Ta₃Cu₂ (I4/mmm)
functional: r²SCAN
density of states within about 0.2 eV of the Fermi level: 0.526 states/eV per atom

NbMo2Al (Ama2)
functional: r²SCAN
density of states within about 0.2 eV of the Fermi level: 0.632 states/eV per atom

ordered In₀.₇₅Al₀.₂₅Sb₀.₅As₀.₅ (R3m), -1.2% isotropic strain within the (0001) plane
functional: optB86b-vdW
density of states within about 0.2 eV of the Fermi level: 0.040 states/eV per atom

SrCuAs (P6₃/mmc)
functional: LDA
density of states within about 0.2 eV of the Fermi level: 0.107 states/eV per atom